Computed values

[optB88-vdW on rev-vdW-DF2 geometries] clean rutile TiO₂(110), ordered monolayer of the thiol C12H23F3S (R-SH → RS* + H*, R = 12,12,12-trifluorododecyl, H* on a surface anion), 3.49 × 10¹⁴ molecules/cm², 2 per cell (remark: not checked against measurements; sensitive to the slab's thickness): energy of reaction per attached molecule starting from the unfunctionalised substrate and the gas (negative if downhill) = -2.19 eV